Computed values

At the r2SCAN level, the rhombohedral MgNi7O16Sn4(10-11) surface in R-3m (remark: may be polar) shows an E_surf of 1.62 J m⁻². At the r2SCAN level, the rhombohedral B2CZr2(01-18) surface in R-3m shows an E_surf of 2.76 J m⁻². According to HSE06, LaAsO3 in P21/m has an atomic volume of 14.1 Å³/atom. According to r2SCAN+rVV10, trigonal Na7C18(BH4)3 in P3m1 has a calculated density of 1.69 g/cc, an energy above the convex hull of competing phases of 31 meV/atom, a cohesive energy of 5.01 eV atom⁻¹ and a total DOS at the Fermi energy of 0.15 per eV per atom. At the r2SCAN level, orthorhombic OsTe3Zr5 in Pnma shows a calculated density of 6.89 g/cc, an energy above the convex hull of competing phases of 141 meV/atom, a cohesive energy of 5.54 eV atom⁻¹ and a total DOS at the Fermi energy of 0.57 per eV per atom. At the r2SCAN level, the neutral Cu vacancy (V_Cu) in monoclinic Cu2HgIn2S5 in Cm (Cu-rich conditions) shows an energy of formation of 0.67 eV. According to r2SCAN, tetragonal AuNa3O2 in P4_2/mnm has a formation energy per atom of -1.20 eV atom⁻¹. According to r2SCAN, triclinic Mg7Mo16O56Ru in P1 (gap: HSE06, wavelength: 589, thickness: 500) has a calculated Kane energy E_P of the lowest direct interband transition of 0.01 eV. At the r2SCAN level, trigonal Co8Ir15Zn9 in P3m1 shows a formation energy per atom of -0.09 eV atom⁻¹. At the r2SCAN level, CsTaP2 in C2/c shows an atomic volume of 36.4 Å³/atom. According to r2SCAN, triclinic B4Ga2MgNiO12 in P-1 has a formation energy per atom of -2.21 eV atom⁻¹. At the r2SCAN level, rhombohedral C5MoTi4 in R-3m shows a calculated density of 5.68 g/cc, an energy above the convex hull of competing phases of 48 meV/atom, a cohesive energy of 7.04 eV atom⁻¹ and a total DOS at the Fermi energy of 0.21 per eV per atom.